Computed values

detachment of acac from BH2 in BH2OC(CH3)(CHC(CH3)(O))* on Ni(111), with both fragments remaining adsorbed, acac: acetylacetonate | harmonic transition-state theory on RPBE//rev-vdW-DF2 | log10 of the reverse rate constant in s⁻¹ at 300 °C, per site at unit coverages: 7.7 | log10 of the reactive sticking coefficient at 300 °C: -18.2
BBB(a) → B2(a) + B(a) on CoAl(110)-Al/Co | harmonic transition-state theory on r2SCAN+rVV10//rev-vdW-DF2 (remark: the same calculation in rev-vdW-DF2 missed its lab check on barriers; the surface itself rearranges; the saddle has no imaginary mode on a rigid slab; the slab's lower magnetic state isn't used) | log10 of the reverse rate constant in s⁻¹ at 300 °C, per site at unit coverages: 9.3
the reaction Ni(CO)4* → Ni(CO)3* + CO* on Ni/Si-terminated NiSi(111) precovered with 5.2 Si per nm², 1.16 nm² cell | harmonic transition-state theory on r2SCAN+rVV10//rev-vdW-DF2 (remark: the same calculation in rev-vdW-DF2 missed its lab check on clean surfaces' barriers; the barrier may be far too high, as the top wasn't joined to the reactant; no saddle, as the path falls straight to the products) | log10 of the reverse rate constant in s⁻¹ at 300 °C, per site at unit coverages: 0.9 | log10 of the reactive sticking coefficient at 300 °C: -1.4
surface reaction CNH2* → CNH* + H* on the Si-terminated PtSi(011) surface (axes b < a < c) | harmonic transition-state theory on optB88-vdW//rev-vdW-DF2 (remark: the same calculation in rev-vdW-DF2 missed its lab check on barriers) | log10 of the reverse rate constant in s⁻¹ at 300 °C, per site at unit coverages: 3.7
the reaction MoOI2* → MoI2* + O* on Mo(321) | harmonic transition-state theory on optB88-vdW//rev-vdW-DF2 (remark: the same calculation in rev-vdW-DF2 missed its lab check on barriers; the barrier may be far too high, as the path may not begin at the reactant's lowest pose) | log10 of the reverse rate constant in s⁻¹ at 300 °C, per site at unit coverages: 5.7
elementary reaction Ru(acac)3(ads) → Ru(acac)2(ads) + acac(ads) on the Ru(0001) surface, acac: acetylacetonate | harmonic transition-state theory on RPBE//rev-vdW-DF2 (remark: DFT didn't follow the whole path) | log10 of the reverse rate constant in s⁻¹ at 300 °C, per site at unit coverages: 5.6 | log10 of the reactive sticking coefficient at 300 °C: -21.9
the reaction CH2C(O)CHCC* → CH2CCHCC* + O* on Sc/Si-terminated ScSi(010) (axes c < a < b) | harmonic transition-state theory on RPBE//rev-vdW-DF2 (remark: the program warned about an electronic state) | log10 of the reverse rate constant in s⁻¹ at 300 °C, per site at unit coverages: -1.8
SiFN(CH3)2(a) → SiN(CH3)2(a) + F(a) on the Si-terminated (112) face of the tetragonal polymorph of MoSi2 | harmonic transition-state theory on r2SCAN+rVV10//rev-vdW-DF2 (remark: the same calculation in rev-vdW-DF2 missed its lab check on barriers) | log10 of the reverse rate constant in s⁻¹ at 300 °C, per site at unit coverages: 4.5
surface reaction SiH4(ad) → SiH3(ad) + H(ad) on the Si termination of C54-TiSi2(111) in the presence of 8.8 preadsorbed Br atoms per nm², 1.36 nm² cell | harmonic transition-state theory on r2SCAN+rVV10//rev-vdW-DF2 (remark: the same calculation in rev-vdW-DF2 missed its lab check on clean surfaces' barriers; the surface itself rearranges; an adsorbed state may be short-lived; the layer has a lower arrangement that the search missed; the barrier may be too high, as the path starts above the reactants' lowest state; counts from the reactant's rearranged layer; the top may be too high, as its layer is in a higher form than the reactant's; the search may have missed a lower arrangement of the layer; may include a further rebuilding of the surface; the layer is metastable) | log10 of the reverse rate constant in s⁻¹ at 300 °C, per site at unit coverages: 7.1
reaction Ti(CH3)Cl3* + Al* → Ti(CH3)Cl2* + AlCl* on Al-terminated γ-TiAl(110) | harmonic transition-state theory on r2SCAN+rVV10//rev-vdW-DF2 (remark: the same calculation in rev-vdW-DF2 missed its lab check on barriers; the energy of spin polarization is rev-vdW-DF2's; the slab's lower magnetic state isn't used) | log10 of the reverse rate constant in s⁻¹ at 300 °C, per site at unit coverages: 5.8
B–C bond cleavage (BC* → B* + C*) on the Al termination of Al3Ti(110) | harmonic transition-state theory on r2SCAN+rVV10//rev-vdW-DF2 (remark: the same calculation in rev-vdW-DF2 missed its lab check on barriers; the surface itself rearranges; the saddle has no imaginary mode on a rigid slab) | log10 of the reverse rate constant in s⁻¹ at 300 °C, per site at unit coverages: 8.8
the reaction ring-C6* → chain-C6* on Al-terminated θ-CuAl2(001), chain-C6: a chain of bare carbon atoms, ring-C6: a ring of bare carbon atoms | harmonic transition-state theory on r2SCAN+rVV10//rev-vdW-DF2 (remark: the same calculation in rev-vdW-DF2 missed its lab check on barriers) | log10 of the reverse rate constant in s⁻¹ at 300 °C: -7.7
SiCl3CH3* → CH3* + SiCl3* on Si-terminated RhSi(011) (MnP type, lattice parameters b < a < c) | harmonic transition-state theory on RPBE//rev-vdW-DF2 (remark: a structure isn't fully relaxed) | log10 of the reverse rate constant in s⁻¹ at 300 °C, per site at unit coverages: -5.4 | log10 of the reactive sticking coefficient at 300 °C: -20.2
fragmentation of surface-bound PO into adsorbed O and P atoms on the Ni-terminated (100) facet of δ-Ni2Si (Miller indices for b < a < c) | harmonic transition-state theory on RPBE//rev-vdW-DF2 (remark: the surface itself rearranges) | log10 of the reverse rate constant in s⁻¹ at 300 °C, per site at unit coverages: 5.0
reaction Ru(acac)3* → Ru(CH3C(O)CC(CH3)O)(acac)2* + H* on Al-terminated RuAl(100), acac: acetylacetonate | harmonic transition-state theory on rev-vdW-DF2 (remark: this method missed its lab check on barriers; close to its periodic image, so may depend on the cell's size; a much lower path may exist) | log10 of the reverse rate constant in s⁻¹ at 300 °C, per site at unit coverages: -26.5
CHNH2(a) → NH2(a) + CH(a) at the Si-terminated TaSi2(10-12) surface | harmonic transition-state theory on optB88-vdW//rev-vdW-DF2 (remark: the same calculation in rev-vdW-DF2 missed its lab check on barriers) | log10 of the reverse rate constant in s⁻¹ at 300 °C, per site at unit coverages: -6.6
CoH(PF3)* → CoH* + PF3* on Co(0001) | harmonic transition-state theory on rev-vdW-DF2 (remark: this method missed its lab check on barriers) | log10 of the reverse rate constant in s⁻¹ at 300 °C, per site at unit coverages: 8.9
the reaction Rh(CH3CH(CH2)CH3)F5* → RhF5* + CH3CH(CH2)CH3* on Al/Rh-terminated RhAl(110) | harmonic transition-state theory on RPBE//rev-vdW-DF2 (remark: only an estimate, as no saddle converged; a reactant or product has no intact minimum) | log10 of the reverse rate constant in s⁻¹ at 300 °C, per site at unit coverages: -7.2
SiH3OC(CH3)(CHC(CH3)(O))* → acac* + SiH3* on the Si-terminated CoSi2(111) surface, acac: acetylacetonate | harmonic transition-state theory on optB88-vdW//rev-vdW-DF2 (remark: the same calculation in rev-vdW-DF2 missed its lab check on barriers) | log10 of the reverse rate constant in s⁻¹ at 300 °C, per site at unit coverages: 2.2 | log10 of the reactive sticking coefficient at 300 °C: -0.6
the reaction Al(CH3)3* → Al(CH3)2* + CH3* on Al/Ir-terminated IrAl(110) | harmonic transition-state theory on r2SCAN+rVV10//rev-vdW-DF2 (remark: the same calculation in rev-vdW-DF2 missed its lab check on barriers; the path may not begin at the reactant's pose; no saddle was found on the path) | log10 of the reverse rate constant in s⁻¹ at 300 °C, per site at unit coverages: 10.3 | log10 of the reactive sticking coefficient at 300 °C: 0.0
H transfer from CH3OH* to hfac* to form Hhfac* and CH3O* on the Rh(111) surface, Hhfac: hexafluoroacetylacetone (enol), hfac: hexafluoroacetylacetonate | harmonic transition-state theory on rev-vdW-DF2 (remark: this method missed its lab check on barriers; no saddle was found on the path) | log10 of the reverse rate constant in s⁻¹ at 300 °C, per site at unit coverages: 11.5
surface reaction Mo(HF)(NH)(ads) → Mo(NH)(ads) + HF(ads) on Mo/N-terminated β-Mo2N(001) | harmonic transition-state theory on optB88-vdW//rev-vdW-DF2 (remark: the same calculation in rev-vdW-DF2 missed its lab check on barriers; the program warned about an electronic state) | log10 of the reverse rate constant in s⁻¹ at 300 °C, per site at unit coverages: 11.2
Nb(CH2)(CH3)2Cl2(a) → Nb(CH3)2Cl2(a) + CH2(a) at the Si-terminated NbSi2(10-12) surface | harmonic transition-state theory on r2SCAN+rVV10//rev-vdW-DF2 (remark: the same calculation in rev-vdW-DF2 missed its lab check on barriers; the surface itself rearranges; the barrier may be far too high, as the path may not begin at the reactant's lowest pose) | log10 of the reverse rate constant in s⁻¹ at 300 °C, per site at unit coverages: -5.0
reaction Ni(EtCp)2* → Ni(EtCp)* + (EtCp)* on Al/Ni-terminated NiAl(110) | harmonic transition-state theory on RPBE//rev-vdW-DF2 (remark: the saddle is mainly another motion than the bond's breaking) | log10 of the reverse rate constant in s⁻¹ at 300 °C, per site at unit coverages: -2.5 | log10 of the reactive sticking coefficient at 300 °C: -17.6
the reaction OH* → H* + O* on Al-terminated Al3Ta(110) | harmonic transition-state theory on optB88-vdW//rev-vdW-DF2 (remark: the same calculation in rev-vdW-DF2 missed its lab check on barriers; a lower minimum than the products' lies just after the saddle) | log10 of the reverse rate constant in s⁻¹ at 300 °C, per site at unit coverages: 3.9